Simulation summary

compound; symmetry; method; average DOS within approximately ±0.4 eV of the Fermi level [states/eV per atom]
Ta3Si5C8; Pm, monoclinic; r2SCAN+SOC; 0.312